Simulation summary

At the HSE06 on r2SCAN+rVV10 geometries level, wurtzite AlN alloyed with Mg and Ta at 16.7% and 8.33% of the cation sites, respectively ((0001) epitaxial film, +2% biaxial strain, alloy modeled by one Al36Mg8Ta4N48 SQS) (remark: this method missed its lab check) shows a calculated band gap E_g (counting any defect levels) of 3.33 eV.
At the harmonic transition-state theory on optB88-vdW//rev-vdW-DF2 level, the step in which adsorbed Mo(OH)Cl4 and adsorbed H react to give adsorbed MoCl4 and adsorbed H2O on Mo(321) (remark: the same calculation in rev-vdW-DF2 missed its lab check on barriers; only an estimate, as no saddle converged) shows a log10 of the forward rate coefficient in s⁻¹ per surface site at 200 °C, for unit coverages of the reactants of 4.8, a log10 of the forward rate coefficient in s⁻¹ per surface site at 300 °C, for unit coverages of the reactants of 6.7 and a log10 of the forward rate coefficient in s⁻¹ per surface site at 400 °C, for unit coverages of the reactants of 8.0.
According to PBEsol on rescaled r2SCAN geometries, Cl bound to the Al vacancy in Mo3Al [Pm-3n] (Cl coordination: 11 Mo, incl. E_f(V_Al) vs. elemental Al, Cl source: Cl2 gas) (remark: not checked against measurements) has a dissolution energy neglecting zero-point vibrations of 4.13 eV and a heat of solution with the ZPE correction calculated in r2SCAN of 4.14 eV.
At the optB88-vdW//r2SCAN+rVV10 level, diethyl sulfide adsorbed on amorphous Si3N4 with 4.3 NH2 and 4.3 NH per nm² (1.16 nm² cell) (remark: not checked against measurements; one patch of a glass that a learned potential made; the slab has a lower form) shows a molecular adsorption energy (negative if bound) of -0.77 eV.